Computed values

With DFT-PBEsol, we obtain for FeCo$_{2}$Pt$_{3}$ (110) (P4/mmm) (d$_{slab}$ = 5.6 Å) a magnetization M of 1.42 μB per atom.
With DFT (LDA), we obtain for MnNiAl$_{2}$ (110) (P4/mmm) (d$_{slab}$ = 3.9 Å) a magnetization M of 0.58 μB per atom.